Simulation summary

PBE+D3(BJ) gives ordered MoSe₁.₂₅Te₀.₇₅ (#8) a mean Mo-site bond distance (CN = 6) of 2.600 Å.
DFT-PBEsol gives the hafnium molybdenum nitride HfMo₄N₅ (#12) a mean Mo-site bond distance (CN = 6) of 2.189 Å.